Calculated properties

bare W(110) slab, reaction [S]* + SiH2I2 → I* + [S]SiH2I* at a full inhibitor layer of butanethiol (bound by BuSH → C4H9* + S* + ½ H2; 2.7 per nm²), 1.48 nm² cell
functional: r2SCAN+rVV10
Bader charge of the reacting W atom at the transition state: 0.14 e
Bader charge of the reacting S atom at the transition state: -0.97 e
Bader charge of the reacting Si atom at the transition state: 2.04 e
Bader charge of the reacting I atom at the transition state: -0.27 e